Compound  System  Method  Remark  Result
hydroxylated α-cristobalite SiO2(101) (single silanols, 4.9 OH/nm²)  reaction O-Zr(MeCp)2(OMe)* + H2O → O-Zr(MeCp)2(OH)* + MeOH (co-reactant's ligand exchange; following O-H* + Zr(MeCp)2Me(OMe) → O-Zr(MeCp)2(OMe)* + CH4; the grafted Zr is bonded to one O of the surface), 1.63 nm² supercell  RPBE//r²SCAN+rVV10  r2SCAN+rVV10 missed its lab check on barriers; a higher saddle may lie on the way  activation energy Ea measured from the adsorbed state 0.83 eV; relative energy of the TS (separated reactants = 0) 0.66 eV; Ea,rev (from adsorbed products) 1.08 eV
hydroxylated β-Ga2O3(010) with a terminal-OH coverage of 5.8 per nm² and a bridging-OH coverage of 5.8 per nm²  reaction O-Sn(OMe)3* + H2O → O-Sn(OH)(OMe)2* + MeOH (co-reactant's ligand exchange; following O-H* + Sn(OMe)4 → O-Sn(OMe)3* + MeOH; the grafted Sn is bonded to two O and one OH of the surface), 1.37 nm² surface cell  r²SCAN+rVV10  this method missed its lab check on barriers  Ea from the adsorbed state 1.06 eV; saddle-point energy relative to the separated reactants 0.34 eV; activation energy of the reverse reaction starting from the adsorbed products 0.76 eV
H/Ge(111) at a coverage of one H on every top-layer Ge atom  etch step (*Ge)2Ge(OH)2 + HF(g) → (*Ge)GeF(OH)2 + *GeH (HF breaking the Ge-Ge back bond; once the site has reacted with 1 H2O), 1.25 nm² surface cell  HSE06-D3(BJ)//r²SCAN+rVV10 with a ωB97M-V cluster correction  r2SCAN+rVV10 missed its lab check on barriers; a higher saddle may lie on the way  Ea (from the adsorbed state) 1.99 eV; relative TS energy (separated reactants = 0) 1.43 eV; backward barrier 1.57 eV
fivefold site of ScF3(100)  ligand transfer F* + Si(CH3)3(NMe2) → NMe2* + SiF(CH3)3, which hands NMe2 to a top Sc atom (originally bonded to 5 F), 1.62 nm² surface cell  RPBE//r²SCAN+rVV10  r2SCAN+rVV10 missed its lab check on barriers  Ea from the adsorbed state 1.95 eV; transition-state energy vs. reactants at infinite separation 2.06 eV; Ea,rev (from the adsorbed products) 1.30 eV
H/AlN(0001), with the reaction site excluded from the H coverage  reaction GeH4(g) + NH2* → NH(GeH3)* + H2(g) (exchange with a surface group; the two bonds swap partners) at a surface Al atom, θ_H = 0.75 ML, neighbouring Al site occupied by H, cell area 1.00 nm²  ωB97M-V//r²SCAN+rVV10  not checked against measurements; a higher saddle may lie on the way; a lower path may exist; the surface rearranged as it relaxed  Ea from the adsorbed state 3.57 eV; saddle-point energy relative to the separated reactants 2.70 eV; activation energy of the reverse reaction starting from the adsorbed products 2.77 eV
F-terminated diamond(100)-(2×1) with one F per dimer atom  etch step F(g) → F (on the site's own C), with the surface's C-C parted (the first reaction of F• near the C-C back bond of (*C)2(*CF)CF), 1.01 nm² surface cell  r²SCAN+rVV10  this method missed its lab check on barriers; another bond may react more easily; semilocal DFT tends to lower or remove radicals' barriers  Ea from the adsorbed state 2.26 eV; transition-state energy vs. reactants at infinite separation 2.15 eV; barrier height for the reverse reaction 1.10 eV
pristine Pt(111) surface  reaction W(CO)6 → W(CO)5* + CO* (dissociative adsorption), 1.07 nm² surface cell  rev-vdW-DF2//r²SCAN+rVV10  r2SCAN+rVV10 missed its lab check on barriers; its electronic state is in doubt  Ea from the adsorbed state 0.10 eV; saddle-point energy relative to the separated reactants -2.00 eV; reverse activation barrier Ea(rev) 1.12 eV
H-precovered Si0.25Ge0.75(001)-(2×1), reaction site excepted, under −3.0% epitaxial strain to match Si  reaction Ge2H6(g) → GeH3* + GeH3* (dissociative adsorption) at the two atoms of one dimer (bare Si and bare Si), 2.36 nm² surface cell  RPBE//r²SCAN+rVV10  r2SCAN+rVV10 missed its lab check on barriers; a lower path may exist; one random arrangement of the alloy  Ea from the adsorbed state 0.77 eV; saddle-point energy relative to the separated reactants 1.00 eV; reverse activation barrier Ea(rev) 2.74 eV; overall kinetic barrier (largest cumulative energy climb between any state and a later one) 1.00 eV
bare rutile GeO2(110)  etch step CHF3(g) → CHF2 (on 1 O) + F (on 1 Ge) (CHF3 breaking its C-F bond), 1.07 nm² cell  RPBE//r²SCAN+rVV10  not checked against measurements; a lower path may exist; sensitive to the slab's thickness  Ea (from the adsorbed state) 1.36 eV; relative TS energy (separated reactants = 0) 1.54 eV; backward barrier 2.08 eV; Ea,overall (largest value of later-state energy minus earlier-state energy) 1.54 eV
otherwise uncovered silicon (001) surface with 2×1 periodicity  reaction NH2* → NH* + H* (decomposition of an adsorbed fragment; the group's H moves to a surface Si atom that is two bonds from its site, and its N atom bonds to a surface Si atom that is bonded to its site) at the two atoms of one dimer (Si-NH2 and Si-H), 2.36 nm² surface cell  r²SCAN+rVV10  this method missed its lab check on barriers; a spin crossing wasn't calculated; its electronic state is in doubt  activation barrier 2.12 eV; reverse activation barrier Ea(rev) 1.61 eV
hydroxylated α-Al2O3(0001), with 15.3 bridging OH per nm²  reaction O-H* + B(OiPr)3 → O-B(OiPr)2* + iPrOH (first ligand exchange), 1.37 nm² cell  RPBE//r²SCAN+rVV10  r2SCAN+rVV10 missed its lab check on barriers; a higher saddle may lie on the way; a lower path may exist  activation energy Ea measured from the adsorbed state 1.98 eV; relative energy of the TS (separated reactants = 0) 2.68 eV; Ea,rev (from adsorbed products) 1.77 eV; overall energy barrier including desorption (largest rise from any state to a subsequent one) 2.68 eV
H-covered InN(000-1)  reaction GaH(g) + H* → GaH2* (insertion in a surface bond) at a surface N atom, H on three top atoms in four, 1.30 nm² cell  HSE06-D3(BJ)//r²SCAN+rVV10  not checked against measurements  Ea from the adsorbed state 1.43 eV; saddle-point energy relative to the separated reactants -0.29 eV; reverse activation barrier Ea(rev) 1.23 eV
amorphous Si3N4 substrate covered with NH2 at 4.3 per nm² and NH at 4.3 per nm²  etch step (*N)3Si(NH2) + HF(g) → (*N)2SiF(NH2) + *NH (HF breaking the Si-N back bond), Si site, reactant r(Si-N) = 1.73, 1.73, 1.79, 1.79 Å, rupture of the 1.79 Å bond, A_cell = 1.16 nm²  r²SCAN+rVV10  this method missed its lab check on barriers; a higher saddle may lie on the way; its edge-sharing tetrahedra may be unusually reactive; one patch of a glass that a learned potential made; one site of one small amorphous model; the surface is metastable, as it has a lower form  Ea (from the adsorbed state) 0.90 eV; relative TS energy (separated reactants = 0) -0.12 eV
hydroxylated rutile SnO2(110), with 4.7 terminal OH and 4.7 bridging OH per nm²  reaction O-H* + Sn(OMe)4 → O-Sn(OMe)3* + MeOH (first ligand exchange), 1.29 nm² cell  rev-vdW-DF2//r²SCAN+rVV10  r2SCAN+rVV10 missed its lab check on barriers; a barrierless path may exist; a lower path may exist; other bonds change too; sensitive to the slab's thickness  Ea from the adsorbed state 0.42 eV; saddle-point energy relative to the separated reactants -1.12 eV; activation energy of the reverse reaction starting from the adsorbed products 0.02 eV; overall energy barrier including desorption (largest rise from any state to a later one) 1.06 eV
Si0.5Ge0.5(100)-(2×1), with one F on each dimer atom  etch step H(g) → H (on its neighbour Si), with the surface's Ge-Si parted (the first reaction of H• near the Ge-Si dimer bond of (*Si)2(*SiF)GeF), near the site: one Si atom starts bonded to F at 1.59, Ge at 2.38, Ge at 2.39, Ge at 2.46 Å, 1.22 nm² cell  r²SCAN+rVV10  this method missed its lab check on barriers; another bond may react more easily; no saddle was found; one random arrangement of the alloy; semilocal DFT tends to lower or remove radicals' barriers  activation energy referenced to the starting configuration of the path 0.00 eV
hydroxylated m-HfO2(001) with 7.6 bridging OH per nm²  reaction O-H* + O-AlMe2* → (O)2AlMe* + CH4 (later ligand exchange; following O-H* + AlMe3 → O-AlMe2* + CH4; the grafted Al is bonded to two O and one OH of the surface), 1.06 nm² supercell  RPBE//r²SCAN+rVV10  r2SCAN+rVV10 missed its lab check on barriers  activation energy 0.57 eV
hydroxylated bixbyite Y2O3(111), with 3.1 bridging OH per nm²  reaction O-H* + YCp3 → O-Y(C5H5)2* + CpH (first ligand exchange), 1.94 nm² cell  rev-vdW-DF2//r²SCAN+rVV10  r2SCAN+rVV10 missed its lab check on barriers; a higher saddle may lie on the way  Ea from the adsorbed state 0.71 eV; saddle-point energy relative to the separated reactants -0.55 eV; activation energy of the reverse reaction starting from the adsorbed products 0.46 eV; overall energy barrier including desorption (largest rise from any state to a later one) 0.71 eV
α-AlF3(01-12), five-coordinated site  ligand transfer F* + SiCl(CH3)3 → Cl* + SiF(CH3)3, which hands Cl to a top Al atom (originally bonded to 5 F), 1.92 nm² surface cell  rev-vdW-DF2//r²SCAN+rVV10  r2SCAN+rVV10 missed its lab check on barriers  Ea from the adsorbed state 0.62 eV; transition-state energy vs. reactants at infinite separation -0.35 eV; Ea,rev (from the adsorbed products) 0.57 eV
fluorinated bixbyite In2O3(111) with 3.4 F/nm²  ligand transfer F* + Hacac → acac* + HF, which hands acac to a top In atom (originally bonded to 3 O and 3 F), 1.78 nm² surface cell  r²SCAN+rVV10  this method missed its lab check on barriers; a barrierless path may exist; no saddle was found; the barrier may be largely the molecule's release from another site; the ligand ends on another atom; the reagent may bind far more strongly at the surface's O  Ea from the adsorbed state 0.73 eV
hydroxylated m-ZrO2(-111) with 4.5 bridging OH per nm²  reaction O-H* + AlEt3 → O-AlEt2* + C2H6 (first ligand exchange), 1.33 nm² supercell  HSE06-D3(BJ)//r²SCAN+rVV10  r2SCAN+rVV10 missed its lab check on barriers  activation energy Ea measured from the adsorbed state 0.54 eV; relative energy of the TS (separated reactants = 0) -1.86 eV; Ea,rev (from adsorbed products) 2.04 eV
amorphous La2Hf2O7  reaction La-O + NH3 → La-NH2 + H-O of one molecule with one La-O bond, at one 2.55 Å bond picked as typical, with the attacked La bonded to 8 O, and the leaving O to 1 Hf and 3 La at angles of 101°, 111° and 115° to the bond  PBE0-D3(BJ) on r²SCAN+rVV10 geometries  barely checked against measurements; a learned potential made the glass; other bonds change too; probably about 0.2 eV too low, to judge by coupled cluster on molecules; the search is unsure in glasses with a metal; the attacked bond doesn't fully break; a higher saddle may lie on the way  ΔE‡ relative to the molecule's lowest minimum beside the bond 0.13 eV
amorphous AlOF  ligand transfer F* + CCl4 → Cl* + CFCl3, which hands Cl to a top Al atom (originally bonded to 4 F and 2 O), 1.39 nm² cell  RPBE//r²SCAN+rVV10  r2SCAN+rVV10 missed its lab check on barriers; a higher saddle may lie on the way; one site of one small amorphous model; the starting site has a lower form  Ea from the adsorbed state 1.41 eV; transition-state energy vs. reactants at infinite separation 1.73 eV; reverse barrier from an intermediate 0.05 eV
hydrogenated amorphous silicon, with 10% H (modelled as H12Si108)  reaction Si-H + CH3OH → Si-OCH3 + H2 of one molecule with one Si-H bond, at one 1.5 Å bond picked for a low transition state, with the attacked Si bonded to H at 1.50, Si at 2.35, Si at 2.45 and Si at 2.49 Å, and the leaving H to 1 Si  r²SCAN+rVV10  barely checked against measurements; a learned potential made the glass; other bonds change too; probably about 0.2 eV too low, to judge by coupled cluster on molecules  ΔE‡ relative to the molecule's lowest minimum beside the bond 1.69 eV
otherwise adsorbate-free GaAs(110) surface  reaction AsH2C(CH3)3(g) + Cl* → AsHC(CH3)3* + HCl(g) (exchange with a surface group; the molecule's H atom bonds to the surface group's Cl atom, and the rest of the molecule stays on the surface) at a surface Ga atom, As-H at a neighbouring site, 1.35 nm² periodic surface cell  ωB97M-V//r²SCAN+rVV10  not checked against measurements; no saddle was found  Ea from the adsorbed state 1.92 eV